According to r2SCAN meta-GGA, Cu<sub>6</sub>Pd in P4/mmm, #123 has a density of states within about 0.4 eV of the Fermi energy of 0.287 states/eV per atom. According to r2SCAN+rVV10, the (110) surface plane of B2 FeSi (9.7 Å film) (remark: doubtful: it includes the strain energy of another functional's geometry) has a surface energy σ of 2.23 J m⁻². At the SevenNet-l3i5 (machine-learned potential) level, InSnSb in P3m1 shows a ΔE<sub>f</sub> of -0.01 eV atom⁻¹. At the HSE06 hybrid DFT level, the (100) surface plane of GaAu<sub>5</sub>Ba<sub>2</sub> in I4mm, #107 (13.0 Å film) (remark: doubtful: the cells may differ in a second way, such as a distortion that only some of them made, so their differences needn't come from the stated change) shows a density of states within about 0.2 eV of the Fermi energy of 0.367 states/eV per atom. At the MS2 level, In<sub>3</sub>Al<sub>2</sub>LiS<sub>4</sub>Se<sub>4</sub> in P-4, #81 (remark: doubtful: it includes the strain energy of another functional's geometry) shows a mixing enthalpy with respect to P-42m LiIn<sub>5</sub>S<sub>4</sub>Se<sub>4</sub> and P-42m LiAl<sub>5</sub>S<sub>4</sub>Se<sub>4</sub> of -10.76 meV atom⁻¹. According to DFT (PBEsol), the (010) surface plane of Hg<sub>2</sub>Cd<sub>3</sub>S<sub>2</sub>Te<sub>3</sub> in Cm, #8 (8.8 Å film) has an EA of 4.24 eV. According to r2SCAN meta-GGA, the (10-10) surface of Zr6SiSb2 in P-62m (13.0 Å film) has a mean NN distance of 2.814 angstrom, a film thickness t from the outermost nuclear positions of 11.16 angstrom and a minimum interatomic distance of 2.679 angstrom. According to r2SCAN meta-GGA, SnZn<sub>2</sub>Se<sub>4</sub> in P-42m, #111 has a hole effective mass (harmonic mean over directions) of 0.330 m₀ and a median optical transition energy of 5.159 eV.